Q: What does WC give for the (110) surface of RuCo4Ni (space group Amm2) (6.4 Å film)?
A: The electronic density of states near the Fermi level (within about 0.2 eV) is 1.506 states/eV per atom, the spin polarization near the Fermi level is -40.75 % and the maximum local spin moment is 1.970 μ_B.

Task: estimate the r2SCAN+rVV10 result for TiV6Mn2(100) surface (space group C2/m) (4.4 Å thick film) (remark: doubtful).
Answer: electronic density of states near the Fermi level (within about 0.2 eV) 0.882 states/eV per atom, spin polarization near the Fermi level 1.15 % and maximum local spin moment 3.983 μ_B

Q: What does r2SCAN+D3(BJ) give for Pd5Zn6(110) surface (space group C2/m) (10.5 Å thick film)?
A: The electronic density of states near the Fermi level (within about 0.2 eV) is 0.312 states/eV per atom.

Task: estimate the DFT-PBEsol result for Ta2AlC MAX phase(11-20) surface (6.1 Å thick film) (remark: doubtful).
Answer: electronic density of states near the Fermi level (within about 0.2 eV) 0.579 states/eV per atom

Task: estimate the HISS result for Ta2NbWRu2(100) surface (space group Cmmm) (4.4 Å thick film).
Answer: electronic density of states near the Fermi level (within about 0.2 eV) 0.644 states/eV per atom

Q: What does DFT (r2SCAN) give for Y2TeS (space group P6_3/mmc)?
A: The electronic density of states near the Fermi level (within about 0.2 eV) is 0.268 states/eV per atom.

Q: What does WC give for SrSc4Ni5(110) surface (space group P4/mmm) (9.0 Å thick film)?
A: The electronic density of states near the Fermi level (within about 0.2 eV) is 0.682 states/eV per atom.

Q: What does hybrid DFT (HSE06) give for SrMgAl4 (space group P6/mmm)?
A: The electronic density of states near the Fermi level (within about 0.2 eV) is 0.434 states/eV per atom.

Q: What does DFT (r2SCAN) give for La2Rh2Pd(101) surface (space group P4/mbm) (6.9 Å thick film)?
A: The electronic density of states near the Fermi level (within about 0.2 eV) is 0.324 states/eV per atom.

Task: estimate the DFT (LDA) result for alpha-CV2(110) surface (10.6 Å thick film).
Answer: electronic density of states near the Fermi level (within about 0.2 eV) 0.884 states/eV per atom

Task: estimate the DFT-PBEsol result for a slab cut parallel to the (100) plane of ZrAuCu (slab thickness of about 8 Å).
Answer: electronic density of states near the Fermi level (within about 0.2 eV) 0.757 states/eV per atom

Q: What does r2SCAN+SOC give for AgInSn3(100) surface (space group C2/m) (9.2 Å thick film) (remark: doubtful)?
A: The electronic density of states near the Fermi level (within about 0.2 eV) is 0.384 states/eV per atom.

Task: estimate the r2SCAN+SOC result for WIr8(001) surface (space group I4/mmm) (5.8 Å thick film).
Answer: electronic density of states near the Fermi level (within about 0.2 eV) 1.115 states/eV per atom

Task: estimate the DFT (r2SCAN) result for Fe2Ir(001) surface (space group Cmcm) (6.0 Å thick film) (remark: not the ground state).
Answer: electronic density of states near the Fermi level (within about 0.2 eV) 0.883 states/eV per atom, spin polarization near the Fermi level -13.11 % and maximum local spin moment 3.035 μ_B

Q: What does DFT (LDA) give for CaNi4Sb2(101) surface (space group I4/mcm) (13.5 Å thick film)?
A: The electronic density of states near the Fermi level (within about 0.2 eV) is 0.749 states/eV per atom.

Task: estimate the HSE12s result for FeIr5 (space group Cm).
Answer: electronic density of states near the Fermi level (within about 0.2 eV) 0.631 states/eV per atom, spin polarization near the Fermi level 4.97 % and maximum local spin moment 3.852 μ_B

Task: estimate the r2SCAN+SOC result for Sc3RhIn3Sn2(10-10) surface (space group P-62m) (12.7 Å thick film).
Answer: electronic density of states near the Fermi level (within about 0.2 eV) 0.471 states/eV per atom

Q: What does hybrid DFT (HSE06) give for CaY2As2(100) surface (space group P4/mbm) (11.6 Å thick film)?
A: The electronic density of states near the Fermi level (within about 0.2 eV) is 0.140 states/eV per atom.

Q: What does HSE12s give for a slab cut parallel to the (101) plane of La2PdGa10 (≈13-Å-thick layer, indices in the ordered crystal's lattice basis)?
A: The electronic density of states near the Fermi level (within about 0.2 eV) is 0.261 states/eV per atom.

Task: estimate the DFT (r2SCAN) result for the (010) surface of Ni3AgSn3 (space group Cm) (8.2 Å film).
Answer: electronic density of states near the Fermi level (within about 0.2 eV) 0.601 states/eV per atom

Q: What does optB88-vdW give for Ru2Rh3Pt4(100) surface (space group C2/m) (5.5 Å thick film)?
A: The electronic density of states near the Fermi level (within about 0.2 eV) is 1.483 states/eV per atom.

Q: What does DFT (r2SCAN) give for HfPt2Au (space group P4/mmm)?
A: The electronic density of states near the Fermi level (within about 0.2 eV) is 0.254 states/eV per atom and the Fermi velocity averaged over the Fermi surface is 7.814 10⁵ m/s.

Task: estimate the hybrid DFT (HSE06) result for L21 ZrPd2In(110) surface (4.6 Å thick film).
Answer: electronic density of states near the Fermi level (within about 0.2 eV) 0.603 states/eV per atom

Task: estimate the r2SCAN-L result for Li2CaAg2As2 (space group R-3m).
Answer: electronic density of states near the Fermi level (within about 0.2 eV) 0.078 states/eV per atom